Computed values

antiperovskite SnCa3O, at 0.5 GPa by r2SCAN50 → computed band gap 2.4 eV